Calculated properties

At the r²SCAN level, Cd on Ga's site next to Si on Ga's site in zinc-blende GaP in F-43m (charge 0, Cs symmetry, local vibrational mode: the 3rd highest of 3) shows a change in harmonic wavenumber when the defect's silicon-28 atom is replaced by silicon-30 of -8.0 1/cm.

At the optB88-vdW//rev-vdW-DF2 level, the reaction CoH(PF3)4* → CoH(PF3)3* + PF3* on Si-terminated CoSi2(111) precovered with 4.0 CH3 per nm² (1.49 nm² cell) (remark: the same calculation in rev-vdW-DF2 missed its lab check on clean surfaces' barriers; the barrier may be too high, as the path starts above the reactants' lowest state; the layer rearranges into a higher form than its reference, and a lower one may exist) shows an activation barrier relative to the adsorbed reactant of 1.81 eV, a transition-state energy relative to the gas-phase reactant of 0.98 eV and a change in apparent activation energy relative to the clean surface, both measured from the gas phase of 0.18 eV.

According to PBEsol, the band of the umbrella of CH3 bonded to Si (3 modes per cell) at the reacting site after the step O-H* + SiMe3(NMe2) → O-SiMe3* + HNMe2 on hydroxylated (0001) face of La2O3 in the hexagonal phase with an areal density of 10.0 OH per nm² (1.2 nm² per periodic cell) (remark: such values missed their lab check in r2SCAN+rVV10; one of several forms of this termination; the product may have lower forms) has a harmonic vibrational frequency (intensity-weighted average) of 1203 1/cm.

According to r2SCAN+rVV10, the etch step (*Ge)SiCl3 + Cl(g) → *Ge• + SiCl4(g) (Cl• breaking the last Si-Ge back bond, from the Si side; once the site has reacted with 2 Cl2) on Si0.5Ge0.5(100)-(2×1), with one Cl on each dimer atom (at a site where one Si atom starts bonded to Cl at 2.07, Cl at 2.07, Cl at 2.09, Cl at 2.68, Ge at 2.55 Å, 1.22 nm² cell) (remark: not checked against measurements; includes the strain of a crowded layer; one random arrangement of the alloy; other bonds change too; without the halogen atom's spin-orbit coupling) has an energy of the separated products relative to the separated reactants of -4.36 eV and an E(adsorbed products) − E(separated reactants) of -4.68 eV.

At the r2SCAN+rVV10 level, the reaction H* → H(g) (desorption of a radical) at a surface As atom on otherwise clean AlAs(001)-c(4×4)β (a neighbouring As bears nothing, the dimer is the middle one of its block, 1.28 nm² cell) (remark: not checked against measurements; includes a rearrangement of the surface; the surface rearranged as it relaxed) shows an energy of desorption of 1.77 eV.

According to r²SCAN, an O atom (bonded to 3 In; to 4 In without the defect; 2.66 Å from the defect) at an O vacancy holding one H (charge -1; as H on metal; the missing O was bonded to 3 In and 1 Ga; nearest metals In at 1.9 Å, In at 2.0 Å, Ga at 2.1 Å, In at 2.7 Å and Ga at 3.7 Å) in In-Ga-O in the amorphous phase (In:Ga at. ratio 3:1) (remark: not checked against measurements; a learned potential made the glass; it may ionize in a larger cell; metals trap two of the electrons, and in HSE06 such forms are almost never as stable as charge +1; without the cell's charged background, about 0.2 eV higher per unit of positive charge; with the core hole its sign may differ) has an initial-state chemical shift of the O 1s binding energy from its mean in the defect-free film of -0.33 eV and an O 1s BE shift (initial state only, same atom, defective minus pristine) of 0.07 eV.

At the rev-vdW-DF2 level, an ordered monolayer of the thiol C11H25NS (R-SH → RS* + ½ H2, R = 11-aminoundecyl) on clean Ag(111) single-crystal surface (packing density 5.56 molecules/nm², 2 per supercell) (remark: not checked against measurements) shows a work function of the surface without the monolayer of 4.77 eV.

At the binary-encounter-Bethe (BEB) theory on G0W0 levels//ωB97X-D3(BJ) level, gaseous VOCl3 (name: trichlorooxovanadium) (remark: not checked against measurements) shows a Maxwellian EII rate coefficient at kT_e = 2 eV of 1.8e-16 m³/s, a Maxwellian EII rate coefficient at kT_e = 3 eV of 2e-15 m³/s, a Maxwellian EII rate coefficient at kT_e = 5 eV of 1.6e-14 m³/s and a Maxwellian EII rate coefficient at kT_e = 10 eV of 9.3e-14 m³/s.